When Rb1 Sb1 Sr1 (#129) is calculated with optB88-vdW, the incompressibility is 17 GPa.
When wurtzite aluminum arsenide (#186) is calculated with GFN1-xTB (tight binding), the incompressibility is 67 GPa. When AlAs (zincblende, F-43m) is measured, the bulk modulus is 74 GPa.
We ran DFT-PBEsol on In2 Pt9 W1 (#123) and found that its incompressibility is 245 GPa.
We ran DFT-HSE06 on Au1 Ba2 Sb1 (#123) and found that its incompressibility is 32 GPa.
When Al1 Y1 Zn1 (#189) is calculated with MACE-MPA-0 (machine-learned potential), the incompressibility is 72 GPa.
When Al7 Au6 Ca4 Ga1 In2 (#121) is calculated with PET-OMat-S (machine-learned potential), the incompressibility is 71 GPa.
When NaLi2Rh3S6 (R-3) is calculated with AM05, the incompressibility is 73 GPa.
When Se2 Ta2 Te1 (#6) is calculated with PET-OMat-S (machine-learned potential), the incompressibility is 32 GPa.
When Br2 Cl4 Nb1 Rb2 (#139) is calculated with DFT-PBEsol, the incompressibility is 14 GPa.
When rocksalt indium monoselenide is calculated with DFT-PBEsol, the incompressibility is 60 GPa. Experimentally, it has a bulk modulus of 51.2 GPa (rock-salt, high-pressure phase, extrapolated to zero pressure, powder XRD).
When Nb12AlSi5C6 (P-62m) is calculated with MACE-MPA-0 (machine-learned potential), the incompressibility is 177 GPa.
We ran DFT-PBEsol on TaMo3W2Al2 (I4mm) and found that its incompressibility is 221 GPa.